{"compound": "Sr3Pd4Al7", "space_group": "C2/m", "method": "r2SCAN", "remark": "metallic, and in good metals electrons carry most of the heat", "bulk over shear modulus": 1.58, "longitudinal sound speed [km/s]": 4.81, "transverse sound speed [km/s]": 2.82, "mean sound speed [km/s]": 3.12, "Debye temperature [K]": 336, "minimum lattice thermal conductivity [W/(m K)]": 0.76}
{"compound": "K3V(O2)4", "space_group": "I-42m", "method": "r2SCAN", "bulk over shear modulus": 2.01, "longitudinal sound speed [km/s]": 4.80, "transverse sound speed [km/s]": 2.62, "mean sound speed [km/s]": 2.93, "Debye temperature [K]": 360, "minimum lattice thermal conductivity [W/(m K)]": 0.95}
{"compound": "Ti2Zn3Ga3", "space_group": "Pmmm", "method": "r2SCAN", "remark": "metallic, and in good metals electrons carry most of the heat", "bulk over shear modulus": 1.47, "longitudinal sound speed [km/s]": 5.65, "transverse sound speed [km/s]": 3.37, "mean sound speed [km/s]": 3.73, "Debye temperature [K]": 453, "minimum lattice thermal conductivity [W/(m K)]": 1.1}
{"compound": "Ca2RhSn8", "space_group": "P4/mmm", "method": "r2SCAN", "remark": "metallic, and in good metals electrons carry most of the heat", "bulk over shear modulus": 2.24, "longitudinal sound speed [km/s]": 3.74, "transverse sound speed [km/s]": 1.98, "mean sound speed [km/s]": 2.21, "Debye temperature [K]": 225, "minimum lattice thermal conductivity [W/(m K)]": 0.50}
{"compound": "FePt12Al3", "space_group": "P4/mmm", "method": "r2SCAN", "remark": "metallic, and in good metals electrons carry most of the heat", "bulk over shear modulus": 2.61, "longitudinal sound speed [km/s]": 4.64, "transverse sound speed [km/s]": 2.34, "mean sound speed [km/s]": 2.62, "Debye temperature [K]": 318, "minimum lattice thermal conductivity [W/(m K)]": 0.86}
{"compound": "TaP4S5Cl5", "space_group": "P-1", "method": "r2SCAN+rVV10", "bulk over shear modulus": 2.19, "longitudinal sound speed [km/s]": 2.69, "transverse sound speed [km/s]": 1.43, "mean sound speed [km/s]": 1.60, "Debye temperature [K]": 163, "minimum lattice thermal conductivity [W/(m K)]": 0.36}
{"compound": "Ba2Ga2Al", "space_group": "C2/m", "method": "r2SCAN", "remark": "metallic, and in good metals electrons carry most of the heat", "bulk over shear modulus": 1.64, "longitudinal sound speed [km/s]": 3.36, "transverse sound speed [km/s]": 1.95, "mean sound speed [km/s]": 2.16, "Debye temperature [K]": 208, "minimum lattice thermal conductivity [W/(m K)]": 0.42}
{"compound": "Zr6Bi2Sb", "space_group": "P-62m", "method": "r2SCAN", "remark": "metallic, and in good metals electrons carry most of the heat", "bulk over shear modulus": 3.00, "longitudinal sound speed [km/s]": 4.28, "transverse sound speed [km/s]": 2.06, "mean sound speed [km/s]": 2.31, "Debye temperature [K]": 240, "minimum lattice thermal conductivity [W/(m K)]": 0.57}